According to r²SCAN+rVV10, CdAlSbPo (R3m, rhombohedral) has a states at Fermi level with spin-orbit coupling of 0.001 per eV per atom. According to DFT-r2SCAN, AcPtGeO6 (P312) has a states at Fermi level with spin-orbit coupling of 0.23 per eV per atom. According to r²SCAN+rVV10, Sc4SnTe3 (I4/mmm) has a states at Fermi level with spin-orbit coupling of 0.50 per eV per atom. According to DFT-r2SCAN, Sc4SnCBi (Cmcm, orthorhombic) has a states at Fermi level with spin-orbit coupling of 0.71 per eV per atom. According to DFT-r2SCAN, La2Pt4Al3Si (P-4m2, tetragonal) has a states at Fermi level with spin-orbit coupling of 0.55 per eV per atom and a cohesive energy with spin-orbit coupling of 5.55 eV/atom. At the DFT-r2SCAN level, La2Pt12Ga7 (P-6, hexagonal) shows a states at Fermi level with spin-orbit coupling of 0.38 per eV per atom. According to r²SCAN+rVV10, BaAu4Sb4 (P4_2/n, tetragonal) has a states at Fermi level with spin-orbit coupling of 0.29 per eV per atom. At the DFT-r2SCAN level, PtCuZn2 (P4/mmm) shows a states at Fermi level with spin-orbit coupling of 0.34 per eV per atom and a cohesive energy with spin-orbit coupling of 3.37 eV/atom. According to DFT-r2SCAN, Mn2TaAl (P4/mmm, tetragonal) has a states at Fermi level with spin-orbit coupling of 0.47 per eV per atom and a cohesive energy with spin-orbit coupling of 4.58 eV/atom. According to DFT-r2SCAN, Mo2Ir5Pd (Amm2, orthorhombic) has a states at Fermi level with spin-orbit coupling of 0.67 per eV per atom. According to DFT-r2SCAN, Y3Pd4Sn4 (Immm, orthorhombic) has a states at Fermi level with spin-orbit coupling of 0.62 per eV per atom. According to DFT-r2SCAN, Y2AuGa2 (C2/m, monoclinic) has a states at Fermi level with spin-orbit coupling of 0.39 per eV per atom. At the DFT-r2SCAN level, Hf2RhPt9 (P4/mmm, tetragonal) shows a states at Fermi level with spin-orbit coupling of 0.74 per eV per atom and a cohesive energy with spin-orbit coupling of 6.03 eV/atom. At the DFT-r2SCAN level, β-LiSn (I4_1/amd, tetragonal) shows a states at Fermi level with spin-orbit coupling of 0.24 per eV per atom. At the DFT-r2SCAN level, Ba2Au (Fm-3m) shows a states at Fermi level with spin-orbit coupling of 1.40 per eV per atom. According to DFT-r2SCAN, Sr2IrZn3Ge4 (P-4m2, tetragonal) has a states at Fermi level with spin-orbit coupling of 0.44 per eV per atom.